Q: What does DFT-PBEsol give for tetragonal Zn4SeTe3 in P-4m2?
A: The calculated E_g^dir is 1.061 eV.

Task: estimate the HSE06@PBE result for β-silicon carbide (+1.5% shear strain between [001] and [110]).
Answer: calculated E_g^dir 5.646 eV
When unstrained SiC (cubic, F-43m) is measured, the smallest direct gap is 6.0 eV (300 K).